First-principles data

| Compound | Symmetry | Theory | Remark | Result |
|---|---|---|---|---|
| YRh3B2 | P6/mmm | r²SCAN | - | reflectance (450 nm) 46 %; reflectance (550 nm) 53 %; reflectance (633 nm) 57 %; reflectance (650 nm) 59 % |
| V4Ga5Al | P4/m | r²SCAN | - | states at the Fermi level per eV per atom of its element (V 3d) 0.93; states at the Fermi level per eV per atom of its element (Ga 4s) 0.015; states at the Fermi level per eV per atom of its element (Ga 4p) 0.12; states at the Fermi level per eV per atom of its element (Al 3p) 0.11 |
| V2MoF8 | C2/m | r2SCAN+U | - | energy of formation -2.93 eV/atom |
| C9H6O | P212121 | r2SCAN+rVV10 | - | shear modulus 5.2 GPa; Young's modulus 13.7 GPa; Poisson ratio 0.33; density 1.35 g/cm³; hydrostatic bulk modulus 10.9 GPa; universal anisotropy index 6.5 |
| CsPaH2F8 | P-3 | r2SCAN shifted to the HSE06 gap | - | onset of direct absorption at 1 per μm 6.80 eV; calculated onset above band gap 0.03 eV; onset of direct absorption at 10 per μm 7.83 eV; direct absorption at 589 nm 0.00 per μm; efficiency of an ideal solar cell 0.5 μm thick by direct absorption 0.0 % |
| Mg2FeO3 | P-1 | r2SCAN+U | - | nearest neighbours (Mg–O) 2.08 Å; nearest neighbours (Fe–O) 2.12 Å |
| IrAl2 | Cmcm | r²SCAN | - | shear modulus 98.5 GPa; Young's modulus 250 GPa; Poisson ratio 0.27; density 9.03 g/cm³; hydrostatic bulk modulus 182 GPa; universal anisotropy index 0.23 |
| Fe2Ni8Ir | C2/m | r²SCAN | metallic, and in good metals electrons carry most of the heat | bulk over shear modulus 2.20; longitudinal sound speed 5.82 km/s; transverse sound speed 3.10 km/s; mean sound speed 3.46 km/s; Debye temperature 461 K; minimum lattice thermal conductivity 1.3 W/(m K) |